Simulation summary

r2SCAN+D3(BJ) run on boron monoselenide, sheet finished: conduction band minimum below the vacuum level = 2.87 eV
r²SCAN run on SnAt2, sheet, two layers, turned 180°, At over Sn finished: conduction band minimum below the vacuum level = 3.80 eV